Simulation summary

| Compound | Case | Functional | Remark | Mole fraction (at the temperature where the vapor pressure is 1 Torr) |
|---|---|---|---|---|
| gaseous GaC9F6H16NO2 in the saturated vapor over solid Ga2(C7H10F6NO2)2(Me)4 (C7H10F6NO2 has SMILES COCCNCC([O-])(C(F)(F)F)C(F)(F)F) | molecular crystal, P21/c symmetry, primitive-cell Z = 2, hypothetical structure with the In analogue as template | rev-vdW-DF2 | this method missed its lab check on differences between like compounds; melting and decomposition are ignored; this method overstates metal-organics' vapor pressures, on average over tenfold; the molecule's bonds changed as the crystal relaxed, so its structure may be wrong; the molecule's bonding changes as it leaves the crystal; this functional's sublimation energies depend on the pseudopotentials | 1 |